| Formula | Space group | System | Method | Result |
|---|---|---|---|---|
| Fe₄Ti₃P₄ | Immm | vanadium substitutional on Ti (6-fold site), site fraction 1/9 | GAM | density of states N(E) averaged over approximately E_F ± 0.4 eV 0.789 states/eV per atom |
| Zr₄Hf₂CN₅ | Pmmm | O_{N} (site 1 of 3), site fraction 1/20 | r2SCAN meta-GGA | density of states N(E) averaged over approximately E_F ± 0.4 eV 0.307 states/eV per atom |
| Al₃Ga₂AgLi₃ | P-62m | - | BEEF-vdW | density of states N(E) averaged over approximately E_F ± 0.4 eV 0.291 states/eV per atom |
| Al₃Ba₂ | P-1 | Hg_{Al} (site 1 of 2), site fraction 1/18 | GGA-PBEsol | density of states N(E) averaged over approximately E_F ± 0.4 eV 0.628 states/eV per atom |
| Cu₂Sr₃O₇ | I4/mmm | Ca_{Sr} (9-fold site), site fraction 1/12 | r2SCAN meta-GGA | density of states N(E) averaged over approximately E_F ± 0.4 eV 0.484 states/eV per atom |
| Ta2Ru | P-3m1 | Au substituting for Ru, 1 in 12 | DFT-LDA | density of states N(E) averaged over approximately E_F ± 0.4 eV 0.608 states/eV per atom |
| Al₃Au₂RhZrHf₂ | Amm2 | - | r2SCAN+SOC | density of states N(E) averaged over approximately E_F ± 0.4 eV 0.467 states/eV per atom |
| Al₄Au₃La₂Ge | P-4m2 | neutral Laᵢ, simulation box of 30 atoms | BEEF-vdW | density of states N(E) averaged over approximately E_F ± 0.4 eV 0.375 states/eV per atom |
| Bi₂ZnZr₃Hf₃ | P31m | neutral Bi_{Zr}, simulation box of 27 atoms | HSE06 hybrid DFT | density of states N(E) averaged over approximately E_F ± 0.4 eV 0.499 states/eV per atom |
| ZnMg₅ | Pmmm | - | HSE12s | density of states N(E) averaged over approximately E_F ± 0.4 eV 0.347 states/eV per atom |
| WZrC₂ | P3 | Hf_{Zr} (6-fold site), site fraction 1/9 | TM | density of states N(E) averaged over approximately E_F ± 0.4 eV 0.423 states/eV per atom |
| PdBaGe₂ | R-3m | neutral V_{Ge}, simulation box of 52 atoms | BEEF-vdW | density of states N(E) averaged over approximately E_F ± 0.4 eV 0.374 states/eV per atom |
| Os₂TaMg | P4/mmm | - | GGA-PBEsol | density of states N(E) averaged over approximately E_F ± 0.4 eV 0.628 states/eV per atom; Voigt–Reuss–Hill shear modulus 104.7 GPa; E_VRH 269.2 GPa; elastic modulus C11 369.1 GPa; elastic modulus C12 170.9 GPa; elastic modulus C13 142.0 GPa |
| rhombohedral CuLaO₃ | - | Y_{La}, site fraction 1/8 | HSE06 hybrid DFT | density of states N(E) averaged over approximately E_F ± 0.4 eV 0.180 states/eV per atom |
| Pd₂Ge | P31m | - | PBEsol+SOC | density of states N(E) averaged over approximately E_F ± 0.4 eV 0.243 states/eV per atom |
| Ga₃Y₇N₂ | P2/m | - | HSE06 hybrid DFT | density of states N(E) averaged over approximately E_F ± 0.4 eV 0.310 states/eV per atom |
| Cu₂Pd₃W | P4/mmm | Ti_{W}, site fraction 1/4 | HSE06 hybrid DFT | density of states N(E) averaged over approximately E_F ± 0.4 eV 0.430 states/eV per atom |
| In₂Ti₄Hf₂C | I4/mmm | - | BEEF-vdW | density of states N(E) averaged over approximately E_F ± 0.4 eV 1.049 states/eV per atom |
| Rh₈Ti | I4/mmm | - | GGA-PBEsol | density of states N(E) averaged over approximately E_F ± 0.4 eV 1.237 states/eV per atom |
| Fe3In | P63/mmc | neutral Fe-on-In antisite, 24-atom cell | MS1 | density of states N(E) averaged over approximately E_F ± 0.4 eV 0.632 states/eV per atom; spin polarisation of the electronic states near the Fermi level -36.87 %; total spin magnetic moment of the cell 50.46 μB; highest spin magnetic moment among all atomic sites 2.983 μB |
| Cu₅Si₂S₇ | C2 | neutral Nᵢ, simulation box of 28 atoms | MS-PBEl | density of states N(E) averaged over approximately E_F ± 0.4 eV 0.374 states/eV per atom |
| PtTe | R-3m | - | r2SCAN+SOC | density of states N(E) averaged over approximately E_F ± 0.4 eV 0.446 states/eV per atom |
| IrLa₂Ge₃ | P6/mmm | Ba_{La} (next to 12 Ge), site fraction 1/8 | r2SCAN+SOC | density of states N(E) averaged over approximately E_F ± 0.4 eV 0.430 states/eV per atom |
| PdPtSc₂ | P4/mmm | - | GGA-PBEsol | density of states N(E) averaged over approximately E_F ± 0.4 eV 0.671 states/eV per atom |